Bi3Ni electrode on a-HfO2; r2SCAN (remark: a learned potential made the glass); work function of the parted electrode: 4.05 eV; unrelaxed work of separation: 0.163 J/m²
Al3La electrode on a-ZrO2; r2SCAN (remark: a learned potential made the glass); work function of the parted electrode: 2.87 eV; unrelaxed work of separation: 2.31 J/m²
Mo electrode on a-HfSiO4; r2SCAN (remark: a learned potential made the glass); work function of the parted electrode: 3.94 eV; unrelaxed work of separation: 1.59 J/m²
Lu on amorphous HfSiO4; r2SCAN (remark: a learned potential made the glass); work function of the parted electrode: 3.00 eV; unrelaxed work of separation: 3.65 J/m²